{"compound": "vacant O site in a stack of non-crystalline Al2O3 between W(110) contacts", "system": "mixed Al/W site (1 Al, 3 W), 1.4 Å from the electrode's outermost plane at interface 1, 8.8×10¹³ cm⁻²", "method": "HSE06", "remark": "one site in one model; another form of the defect shifts it differently; only its sign was checked against measurements", "ΔΦ_e, positive for increasing effective work function [eV]": -0.35}
{"compound": "Al on Mo's site in a stack of monoclinic HfO2(010) between Mo(110) electrodes", "system": "in the electrode's outer plane at interface 1, at a site bonded to 10 Mo + 1 O, 9.4×10¹³ per cm²", "method": "LAK", "remark": "one site in one model; only its sign was checked against measurements", "ΔΦ_e, positive for increasing effective work function [eV]": 0.01}
{"compound": "H_i in an a-ZrO2 stack with TiN(001) electrodes on both sides", "system": "1.8 Å from the outermost atomic plane of the electrode at interface 1, 8.6×10¹³ cm⁻²", "method": "LAK", "remark": "one site in one model; the oxide holds a little charge at the Fermi level; only its sign was checked against measurements", "ΔΦ_e, positive for increasing effective work function [eV]": -0.09}
{"compound": "interstitial O in a stack of orthorhombic Hf0.5Zr0.5O2 between TiN(111) electrodes with 5.6 more O per nm²", "system": "2.6 Å inside the electrode from interface 1, 6.3×10¹³ per cm²", "method": "HSE06", "remark": "one site in one model; run without spin; only its sign was checked against measurements", "ΔΦ_e, positive for increasing effective work function [eV]": 0.05}
{"compound": "interstitial Cl in a stack of amorphous HfO2 between TiN(001) electrodes with 5.2 extra O per nm²", "system": "2.3 Å from the outermost atomic plane of the electrode at interface 1, 8.6×10¹³ cm⁻²", "method": "HSE06", "remark": "one site in one model; the defect moves or rebonds away from this site; includes a wider rearrangement of the stack; only its sign was checked against measurements", "ΔΦ_e, positive for increasing effective work function [eV]": -0.22}
{"compound": "N substituting for C in a Ti3AlC(001)/monoclinic HfO2(001)/Ti3AlC(001) stack", "system": "electrode side of interface 1, 2.1 Å from the interface, 6 Ti neighbours, 7.5×10¹³ /cm²", "method": "r2SCAN", "remark": "one site in one model; only its sign was checked against measurements", "ΔΦ_e, positive for increasing effective work function [eV]": 0.02}
{"compound": "interstitial H in a stack of amorphous HfO2 between W(110) electrodes with 6.2 more O per nm²", "system": "1.2 Å from the electrode's outer plane at interface 1, 8.8×10¹³ per cm²", "method": "r2SCAN", "remark": "one site in one model; only its sign was checked against measurements", "ΔΦ_e, positive for increasing effective work function [eV]": 0.02}
{"compound": "Cl on O's site in a stack of orthorhombic Hf0.5Zr0.5O2 between W(001) electrodes with 6.0 more O per nm²", "system": "mixed W/Zr site (1 W, 2 Zr), 1.5 Å from the electrode's outermost plane at interface 1, 7.5×10¹³ cm⁻²", "method": "HSE06", "remark": "one site in one model; the defect moves or rebonds away from this site; only its sign was checked against measurements", "ΔΦ_e, positive for increasing effective work function [eV]": -0.02}
{"compound": "an O vacancy in a stack of amorphous HfO2 between TaN(001) electrodes with 4.8 more O per nm²", "system": "2.0 Å from the electrode's outer plane at interface 1, at a site bonded to 2 Hf + 1 Ta, 8.0×10¹³ per cm²", "method": "LAK", "remark": "one site in one model; includes another atom's leaving its site; only metastable here; only its sign was checked against measurements", "ΔΦ_e, positive for increasing effective work function [eV]": -0.04}
{"compound": "nitrogen vacancy in an O-rich TiN(001)/a-Al2O3/TiN(001) stack (5.2 additional O per nm²)", "system": "electrode side of interface 1, 4.3 Å from the interface, 6 Ti neighbours, 8.6×10¹³ /cm²", "method": "HSE06", "remark": "one site in one model; only its sign was checked against measurements", "ΔΦ_e, positive for increasing effective work function [eV]": -0.02}
{"compound": "N-substituted O site in an a-SiO2 stack with Mo(110) electrodes on both sides and 1.8 more O per square nanometre", "system": "mixed Mo/Si site (2 Mo, 1 Si), 1.5 Å from the electrode's outermost plane at interface 1, 8.9×10¹³ cm⁻²", "method": "LAK", "remark": "one site in one model; includes a wider rearrangement of the stack; only its sign was checked against measurements", "ΔΦ_e, positive for increasing effective work function [eV]": -0.02}
{"compound": "interstitial O in a stack of amorphous Al2O3 between Mo(110) electrodes with 6.2 more O per nm²", "system": "1.4 Å from the electrode's outer plane at interface 1, 8.9×10¹³ per cm²", "method": "r2SCAN", "remark": "one site in one model; the defect moves or rebonds away from this site; only its sign was checked against measurements", "ΔΦ_e, positive for increasing effective work function [eV]": 0.30}
{"compound": "H on O's site in a stack of amorphous HfO2 and amorphous SiO2 between TiN(001) electrodes with 1.7 more O per nm²", "system": "2.1 Å off the electrode's outermost plane at interface 1 (with a-HfO2), site: 2 Hf + 1 Ti, 8.6×10¹³ per cm²", "method": "HSE06", "remark": "one site in one model; only its sign was checked against measurements", "ΔΦ_e, positive for increasing effective work function [eV]": -0.13}
{"compound": "Mg-for-Si substitution in the Ru(0001)/a-SiO2/Ru(0001) stack (excess O: 1.1 nm⁻²)", "system": "2.8 Å from the electrode surface plane at interface 1, coordinated by 4 O, 10.5×10¹³ cm⁻²", "method": "LAK", "remark": "one site in one model; another form of the defect shifts it differently; only its sign was checked against measurements", "ΔΦ_e, positive for increasing effective work function [eV]": 1.29}
{"compound": "nitrogen vacancy in an O-rich TaN(001)/a-Al2O3/TaN(001) stack (4.8 additional O per nm²)", "system": "electrode side of interface 1, 4.4 Å from the interface, 6 Ta neighbours, 8.0×10¹³ /cm²", "method": "LAK", "remark": "one site in one model; only its sign was checked against measurements", "ΔΦ_e, positive for increasing effective work function [eV]": 0.12}
{"compound": "O substituting for C in a TaC(001)/monoclinic HfO2(001)/TaC(001) stack", "system": "electrode side of interface 1, 4.4 Å from the interface, 6 Ta neighbours, 7.5×10¹³ /cm²", "method": "LAK", "remark": "one site in one model; only its sign was checked against measurements", "ΔΦ_e, positive for increasing effective work function [eV]": 0.00}
{"compound": "Mg on Al's site in a stack of amorphous Al2O3 between Ru(0001) electrodes", "system": "mixed O/Ru site (3 O, 2 Ru), 2.4 Å from the electrode's outermost plane at interface 1, 10.5×10¹³ cm⁻²", "method": "PBEsol", "remark": "one site in one model; only its sign was checked against measurements", "ΔΦ_e, positive for increasing effective work function [eV]": 0.25}
{"compound": "interstitial O in a stack of monoclinic HfO2(010) between Pt(111) electrodes", "system": "1.9 Å from the electrode's outer plane at interface 1, 9.4×10¹³ per cm²", "method": "HSE06", "remark": "one site in one model; run without spin; only its sign was checked against measurements", "ΔΦ_e, positive for increasing effective work function [eV]": 0.25}